First-principles data

When Ba2Au7Ga (space group P-4m2, tetragonal) is calculated with DFT (r2SCAN), the nearest neighbours (Au–Au) is 2.68 Å, the nearest neighbours (Au–Ga) is 2.69 Å and the nearest neighbours (Ba–Au) is 3.51 Å. We ran DFT (r2SCAN) on Nb2RhPt6 (space group C2/m, monoclinic) and found that its nearest neighbours (Nb–Pt) is 2.67 Å, its nearest neighbours (Pt–Pt) is 2.67 Å and its nearest neighbours (Nb–Rh) is 2.73 Å. We ran r2SCAN+U on LaNbVO6 (space group C2) and found that its nearest neighbours (V–O) is 1.87 Å, its nearest neighbours (Nb–O) is 1.96 Å and its nearest neighbours (La–O) is 2.42 Å. We ran r2SCAN+rVV10 on C10H12Br2O4 (space group P2_1/c, monoclinic) and found that its nearest neighbours (C–H) is 1.08 Å, its nearest neighbours (C–O) is 1.22 Å and its nearest neighbours (C–Br) is 1.97 Å.